Within r2SCAN+rVV10, Pd₃B(001) on top of SiC(110) (F4̄3m) is found to have a minimum distance across the interface d_min of 1.54 angstrom and an interface dipole Δ of -0.25 eV.